a learned potential, Reuss's bound at 300 K, on a structure that the potential relaxed and DFT didn't predicts that Zr5BBi3 (space group P6_3/mcm, #193) has a Reuss-averaged bulk modulus BR at 300 K (ML potential) of 109.6 GPa.
a learned potential, Reuss's bound at 300 K, on a structure that the potential relaxed and DFT didn't gives the Ba-Sn compound Ba4Sn3 (space group I-43d, #220) a Reuss-averaged bulk modulus BR at 300 K (ML potential) of 24.6 GPa.
PET-MAD, Reuss's bound at 300 K (on a structure that the potential relaxed and DFT didn't) gives the La-Mg-Ag compound LaMg2Ag2 (space group I4/mmm, #139) a Reuss-averaged bulk modulus BR at 300 K (ML potential) of 58 GPa.
a learned potential, Reuss's bound at 300 K, on a structure that the potential relaxed and DFT didn't predicts that the molybdenum nickel phosphide MoNiP2 (space group P6_3/mmc, #194) has a Reuss-averaged bulk modulus BR at 300 K (ML potential) of 190.4 GPa.
a learned potential, Reuss's bound at 300 K, on a structure that the potential relaxed and DFT didn't gives Ga5Si11As4 (space group P-4m2, #115) a Reuss-averaged bulk modulus BR at 300 K (ML potential) of 84.8 GPa.
PET-OMat, Reuss's bound at 300 K (on a structure that the potential relaxed and DFT didn't) gives YbTiN2 (space group R-3m) a Reuss-averaged bulk modulus BR at 300 K (ML potential) of 203 GPa.
a learned potential, Reuss's bound at 300 K, on a structure that the potential relaxed and DFT didn't predicts that KMgBS3 (space group P2_13, #198) has a Reuss-averaged bulk modulus BR at 300 K (ML potential) of 30 GPa.
PET-OMat, Reuss's bound at 300 K, on a structure that the potential relaxed and DFT didn't gives the yttrium ruthenium silicide YRu2Si2 (space group I4/mmm, #139) a Reuss-averaged bulk modulus BR at 300 K (ML potential) of 146.2 GPa.